Calculations on ordered BeIr₂Ga₀.₅Al₀.₅ (R3̄m, rhombohedral) (+1.6% (0001) biaxial strain) with LAK yield a D(E) averaged from about 0.2 eV below to about 0.2 eV above E_F of 0.222 states/eV per atom.